Computed values

| compound | symmetry | system | theory | result |
|---|---|---|---|---|
| CaSc₂Pt₃ intermetallic | P4/mmm | Co_Pt (14-fold site), 1 of 12 replaced | WC | density of states within about 0.4 eV of the Fermi energy 0.531 states/eV per atom |
| Hf2SiGe | P4/mmm | - | RPA@r2SCAN | ΔE_mix vs. Fm3̄m HfSi and Fm3̄m HfGe -13.99 meV per atom |
| Ag₂CuAsSe₄ | I4̄ | Ge_As, 1 of 5 replaced | HSE06 | calculated widest gap in the density of states around EF 0.589 eV; calculated gap between the highest occupied and lowest unoccupied levels 0.000 eV |
| Pd3Ag2S | P4132 | neutral Ag-on-Pd antisite, 24-atom cell | r2SCAN | maximum host-atom displacement 0.102 Å |
| Fe3Co2Pt3Ni4 | Pm | neutral Ni vacancy (next to 3 Co, 4 Fe, 3 Ni and 2 Pt), 24-atom cell, from the pure elements | MACE-MPA-0 (machine-learned potential) | formation enthalpy 1.75 eV |
| PdIn₆ intermetallic | P4/mmm | Ga_In (site 1 of 3), 1 of 24 replaced | PBEsol | substitution energy 0.11 eV |
| Sc2InN3 | Pmmn | (010) surface, 4.5 Å film | HSEsol | calculated energy gap 2.34 eV |
| LaYSbO₂ | I4mm | - | PBEsol | density of states within about 0.2 eV of the Fermi energy 0.154 states/eV per atom |
| MoCr₄ intermetallic | I4/m | (100)-oriented surface, 9.7 Å slab | MS0 | vacuum work function 4.26 eV |
| Sc₂TeSe | P6₃/mmc | - | SCAN+rVV10 | density of states within about 0.4 eV of the Fermi energy 0.458 states/eV per atom |
| Sr3Pd8Au | C2/m | - | r2SCAN | a-axis lattice constant 9.510 Å; lattice parameter b 5.491 Å; c-axis lattice parameter 9.560 Å |
| Ti₅Mo₃ intermetallic | P4/mmm | (110)-oriented surface, 6.7 Å slab | r2SCAN | average distance from each atom to its closest neighbor 2.620 Å; slab thickness d between the centres of the outermost atoms 4.457 Å; smallest interatomic separation 2.572 Å |
| PdO₂F₂ | P1̄ | neutral Vac_O (site 1 of 2), 30-atom supercell | r2SCAN+rVV10 | mean outward relaxation of the nearest neighbours around the defect -0.554 Å; maximum host-atom displacement 0.637 Å |
| PtAu₃ intermetallic | I4/mmm | - | PBEsol | density of states within about 0.2 eV of the Fermi energy 0.265 states/eV per atom |
| Mo₂Pd₃ intermetallic | I4/mmm | (110)-oriented surface, 7.7 Å slab | r2SCAN | average distance from each atom to its closest neighbor 2.621 Å; slab thickness d between the centres of the outermost atoms 5.899 Å; smallest interatomic separation 2.542 Å |
| BaH₂I₂O₇ | C2/c | - | HSE06 | calculated widest gap in the density of states around EF 5.316 eV; calculated gap between the highest occupied and lowest unoccupied levels 5.316 eV |
| NbWMn₄ intermetallic | F4̄3m | - | PBEsol+DMFT | largest local d moment surviving at long times in the paramagnet 0.752 μ_B; largest instantaneous d-shell magnetic moment 2.175 μ_B |
| α-uranium oxide tetrafluoride | - | S_F (site 3 of 3), 1 of 24 replaced | HSE06 | calculated widest gap in the density of states around EF 2.276 eV; calculated gap between the highest occupied and lowest unoccupied levels 2.276 eV; total spin moment per cell 1 μ_B; maximum site-projected spin moment 0.562 μ_B |
| TiAl8 | I4/mmm | (110) surface, 12.2 Å film | LDA | vacuum work function 4.03 eV |
| Rb₂HfCl₆ (rubidium hafnium chloride) | - | (10-11) film, ~12 Å slab cut parallel to the {111} planes of the cubic parent structure | mTASK | calculated energy gap 5.83 eV |
| Ti₅Cu₃Al₂ intermetallic | P3m1 | neutral Vac_Cu (site 1 of 3), 40-atom supercell | HISS | density of states within about 0.4 eV of the Fermi energy 0.499 states/eV per atom |
| Ba2PdAu3Zn4 | P-4m2 | neutral Au vacancy (4-fold site), 30-atom cell | r2SCAN | mean outward relaxation of the nearest neighbours around the defect -0.068 Å; maximum host-atom displacement 0.106 Å |
| Pd₃AuSn₂Sb₆ (palladium gold tin antimonide) | R3̄ | (0001)-oriented surface, 7.5 Å slab | HSE06 | density of states within about 0.2 eV of the Fermi energy 0.392 states/eV per atom |
| Ti₆VRh₅ intermetallic | Cmmm | (010)-oriented surface, 12.9 Å slab | r2SCAN | surface energy γ 1.96 J m⁻² |